DFT results

| crystal | symmetry | theory | result |
|---|---|---|---|
| MgFeTiO<sub>4</sub> | P4<sub>1</sub> | r2SCAN+U | volume 11.0 Å³ per atom |
| NaNi<sub>3</sub>O<sub>6</sub> | C2/m | r2SCAN+U | nearest neighbours (Ni–O) 1.84 Å; nearest neighbours (Na–O) 2.38 Å |